Calculated properties

Calculations on a neutral Vac_Ge center (next to 1 Ge, 1 Rh and 7 Y) in yttrium rhodium germanide Y3RhGe3 (P-1) (28-atom cell, from the pure elements) with DFT-PBEsol yield a formation energy of 3.2 eV.